Q: What does HSE06 give for CsB(OH)4·2H2O (P-421c)?
A: The calculated min. direct gap is 6.98 eV.